Simulation summary

According to r²SCAN, the 193Ir Mössbauer effect in orthorhombic Ir1 P1 Ti1 (Pnma) has a quadrupole splitting (Ir) of 0.69 mm/s, a field gradient Vzz (Ir) of 3.98 ×10²¹ V/m² and a field gradient's asymmetry (Ir) of 0.92.

According to r²SCAN, H-terminated diamond(001) contacted by TaGe$_2$ has an interface energy of 1.58 J/m².

According to r2SCAN+rVV10, Li2HgSnSe4 (I-42m) has a quadrupole coupling size (Hg) of 44.2 MHz and a highest NQR line (Hg) of 22.1 MHz.

At the r2SCAN with HSE06 band edges level, a Ba-on-Mg antisite (BaMg) in orthorhombic Ba1 Mg1 O2 (Cmcm) (at the chemical potential limit most favorable to the defect) shows a formation energy with Fermi level at valence band top (charge +1) of 0.65 eV and a formation energy with Fermi level at valence band top (charge 0) of 1.86 eV.

According to r²SCAN, orthorhombic Al1 Pt3 Rh1 (Cmcm) has a field gradient's asymmetry (Rh) of 0.03.

At the r²SCAN level, tetragonal Ca2 Ga12 Ir1 (P4/mmm) shows a quadrupole coupling size (Ir) of 54.0 MHz and a highest NQR line (Ir) of 27.0 MHz.

At the r2SCAN + SOC level, rhombohedral Ti4 V9 (R$\bar{3}$m) shows a magnetic anisotropy constant of 0.025 MJ/m³ and a magnetic anisotropy energy of 0.0099 meV per magnetic atom.

At the r2SCAN+rVV10 level, monoclinic Au2 F8 Mg1 (C2/m) shows a quadrupole coupling size (Au) of 400 MHz and a highest NQR line (Au) of 200 MHz.

According to r2SCAN with HSE06 band edges, an Al-on-Zn substitution (Al$_\text{Zn}$) in alpha-Zn$_2$V$_2$O$_7$ (at the chemical potential limit most favorable to the defect) (remark: further charges may be stable) has a formation energy with Fermi level in mid gap of -0.40 eV.

According to r²SCAN, the 197Au Mössbauer spectrum of Ca2AuIn8 (P4/mmm) has a quadrupole splitting (Au) of 0.16 mm/s, a field gradient Vzz (Au) of 1.52 ×10²¹ V/m² and a field gradient's asymmetry (Au) of 0.00.

According to r²SCAN, monoclinic ordered Sr$_{0.5}$Ca$_{0.5}$N (C2/m) (temperature: 300 K) has a median speed (heat carriers along the best direction) of 2.1 km/s and a median lifetime (heat carriers along the best direction) of 6.2 ps.

At the r²SCAN level, SmNiZn (P-62m) shows a formation energy of -0.4 eV/atom.

At the r2SCAN with HSE06 band edges level, interstitial Lu (Lu$_\text{i}$) in monoclinic Lu2 O6 W1 (P2/c) shows a transition level below conduction band (+3/+2) of 1.18 eV.

According to r2SCAN + SOC, tetragonal Cr1 Hf1 In5 (P4/mmm) has an orbital moments (spins along a, Cr) of -0.006 μB.

At the r²SCAN level, CaB4O6F2 (P-1) (at 300 K) shows a lattice thermal conductivity within one 100 nm grain (a) of 2.7 W/(m K), a lattice thermal conductivity within one 100 nm grain (b) of 3.0 W/(m K) and a lattice thermal conductivity within one 100 nm grain (c) of 1.2 W/(m K).

According to r2SCAN+rVV10, triclinic Cl8 Cu1 Hg2 K1 (P$\bar{1}$) has a field gradient Vzz (Hg) of -53.6 ×10²¹ V/m², a field gradient's asymmetry (Hg) of 0.05, a quadrupole coupling size (Hg) of 501 MHz and a highest NQR line (Hg) of 251 MHz.

At the r²SCAN level, the 197Au Mössbauer effect in tetragonal Au1 Zn1 Zr2 (P4/mmm) shows a quadrupole splitting (Au) of -1.85 mm/s, a field gradient Vzz (Au) of -17.5 ×10²¹ V/m² and a field gradient's asymmetry (Au) of 0.00.

At the r2SCAN+rVV10 level, P-3m1 Sm2O2Se(01-11) on P-43m Cu3VSe4(100) shows a work of separation of 0.66 J/m² and an interface dipole of -0.90 eV.

At the r2SCAN + SOC level, electrons in Sn2Sb2Te4S (P-3m1) (remark: The undoped crystal's own electrons and holes change the coefficient by 10 μV/K or more up to 10¹⁸ per cm³ at 300 K, up to 10¹⁹ at 600 K and up to 10²⁰ at 900 K, and the second set's often at heavier doping and lower temperature too. Those values, of which some even have their sign reversed, hang on the gap, and on giving electrons and holes the same relaxation time. r2SCAN usually makes a gap too narrow. HSE06 gives these bands a gap of 0.11 eV) shows a highest power factor over relaxation time (with a coefficient of at least 100 microvolt per K, 300 K) of 2.9 ×10¹⁰ W/(m K² s) and a highest power factor over relaxation time (with a coefficient of at least 100 microvolt per K, 600 K) of 54 ×10¹⁰ W/(m K² s).

At the r2SCAN + SOC level, orthorhombic Al4 Mn1 Rh3 (Pmmm) shows a magnetic anisotropy constant of 0.34 MJ/m³ and a magnetic anisotropy energy of 0.23 meV per magnetic atom.

At the r2SCAN+rVV10 with HSE06 band edges level, a film of Ag$_3$PO$_4$(100) on Pb$_2$ZrTiO$_6$(110) [perovskite (100)] shows a valence offset (film less substrate) of -0.28 eV and a conduction offset (film less substrate) of -1.62 eV.

According to r2SCAN + SOC, orthorhombic Co2 Pt7 (Fmmm) has an orbital moments (spins along b, Co) of 0.029 μB and an orbital moments (spins along c, Co) of 0.054 μB.

According to r2SCAN with HSE06 band edges, a substitutional Pt dopant (PtSi) in diamond cubic Si (Fd$\bar{3}$m) has a unpaired electrons (charge +2) of 0.00.

At the r²SCAN level, the 197Au Mössbauer effect in rhombohedral Au1 Ba1 In1 Pd1 (R3m) shows a quadrupole splitting (Au) of 3.11 mm/s, a field gradient Vzz (Au) of 29.4 ×10²¹ V/m² and a field gradient's asymmetry (Au) of 0.00.

According to r²SCAN, monoclinic Ni4 Sr5 Zn1 (C2/m) has a magnetic moment of 0.0 μB/atom.

At the r2SCAN+rVV10 level, monoclinic C5 Cl3 N2 S3 (P2$_1$/c) shows a magnetic moment of 0.0 μB/atom.

According to HSE06, F on O's site next to F on O's site in ZrSiO4 (I41/amd) (remark: F_O–F_O(0) is lower with its parts further apart; the host may rearrange around F_O–F_O(0); the host may rearrange around F_O(-1)) has a binding energy (positive if they attract) (F_O(-1) + F_O(+1) → F_O–F_O(0)) of 0.76 eV.

At the r²SCAN level, tetragonal Ag1 Cu1 Ge1 Hg1 S4 (I$\bar{4}$) shows a field gradient Vzz (Ag) of 0.47 ×10²¹ V/m².

According to r²SCAN, the 197Au Mössbauer spectrum of Au6InO8Cl (Fm-3m) has a quadrupole splitting (Au) of 1.58 mm/s, a field gradient Vzz (Au) of 14.4 ×10²¹ V/m² and a field gradient's asymmetry (Au) of 0.49.

According to r2SCAN+rVV10 with HSE06 band edges, a film of TaON(100) on Cd$_2$GeAs$_4$(001) has a valence offset (film less substrate) of -2.43 eV and a conduction offset (film less substrate) of -0.09 eV.

At the r2SCAN + SOC level, monoclinic Cu1 Ni2 Pt8 (C2/m) shows an orbital moments (spins along b, Ni) of 0.002 μB, an orbital moments (spins along [0.07 0 1], Ni) of 0.022 μB and an orbital moments (spins along [0.07 0 1], Cu) of -0.003 μB.

According to r2SCAN with HSE06 band edges, interstitial O in CaSc2O4 (Fd-3m) (remark: further charges may be stable) has a transition level above valence band (0/-2) of 2.77 eV and a transition level below conduction band (0/-2) of 2.80 eV.